First-principles data

When NbTe3 [Cmcm] is calculated with r²SCAN+rVV10, the DOS(E_F) is 0.41 per eV per atom.

When Ti2Fe3Al [P4/mmm] is calculated with DFT (r2SCAN), the DOS(E_F) is 0.72 per eV per atom.